Simulation summary

tetragonal ScAgS2 in P-421m, No. 113 by HSE12s (remark: doubtful) => mean electron mass 0.84 m_e
monoclinic Rb2Na4Ag2SO3 in Pm, No. 6 by r2SCAN meta-GGA => mean electron mass 0.70 m_e
Ti2N2O in Cmc21 by GGA-PBEsol => mean electron mass 0.92 m_e
cubic AlNbO4 (aluminum orthoniobate) in F-43m, No. 216 by r²SCAN-L => mean electron mass 2.57 m_e
trigonal RbMgBiBr6 in P312, No. 149 by LAK (remark: doubtful) => mean electron mass 1.08 m_e
tetragonal Zn2SiO4 (zinc orthosilicate) in I-42m, No. 121 by GGA-PBEsol => mean electron mass 0.35 m_e
rhombohedral Cd2Mg3S3Se2 in R3m, No. 160 by mBJ => mean electron mass 0.27 m_e
rhombohedral Al4PAs2Sb in R3m, No. 160 by r2SCAN meta-GGA => mean electron mass 0.33 m_e
Rb2Li2PbO4 in C2/m by DFT-LDA => mean electron mass 0.40 m_e
trigonal ScInAl2O6 in P-3m1, No. 164 by GGA-PBEsol => mean electron mass 0.43 m_e
SrLaS2F in P4/nmm by GGA-PBEsol (remark: doubtful: the gap is so narrow that the bands may be inverted) => mean electron mass 0.40 m_e
trigonal GaSi2HS in P3m1, No. 156 by rev-vdW-DF2 => mean electron mass 0.23 m_e